Zr2TiNiSi4 [Pm] / PBE / density of states N(E) averaged over approximately EF ± 0.4 eV 0.517 states/eV per atom
Bi2SbAsS3Te3, 2D form / LDA (remark: doubtful) / conduction band minimum below the vacuum level 5.23 eV
shandite-type Pd3Pb2S2 / r²SCAN / calculated ε(lowest unoccupied) − ε(highest occupied) 0.000 eV
Zr3STe5 [P3m1], substitutional Bi impurity at the Te site (site 4 of 5), 1 in 20 / PBE+D3(BJ) / density of states N(E) averaged over approximately EF ± 0.4 eV 0.372 states/eV per atom
NbCo2SbS2 [Pmn2_1], (100)-oriented surface, 7.2 Å film / PBE / work function Φ 4.47 eV
1T-TiSe2 / rev-vdW-DF2 / density of states N(E) averaged over approximately EF ± 0.2 eV 0.339 states/eV per atom / average Fermi velocity 3.748 10⁵ m/s
Mo2SSeTe2 [Cm], neutral Te vacancy (site 4 of 4), 24-atom cell / PBE (remark: doubtful) / total spin moment per cell 0.104 Bohr magnetons / largest local spin magnetic moment μ_spin 0.070 Bohr magnetons
Al2GaBAs4 [P-42m] / PBEsol (remark: doubtful) / direction-averaged optical dielectric constant 12.20 / directionally averaged long-wavelength refractive index 3.493
C [Fmmm], neutral monovacancy, 24-atom cell / LDA (remark: doubtful: the moment doesn't fit the electron count, so bands are partly filled on this k-mesh) / total spin moment per cell 0.524 Bohr magnetons / largest local spin magnetic moment μ_spin 0.099 Bohr magnetons
SnGeO2 [P4/nmm], neutral Ge-on-Sn antisite defect, 32-atom cell, from the pure elements / r²SCAN (remark: doubtful: it includes the strain energy of another functional's geometry) / defect formation energy 0.65 eV
TlInS2-II [R-3m], (11-20)-oriented surface, 7.7 Å film / PBEsol / ionization potential 5.51 eV
YIn2Cu3O6 [C2/m], (010)-oriented surface, 5.1 Å film / PBEsol / conduction band minimum below the vacuum level 3.89 eV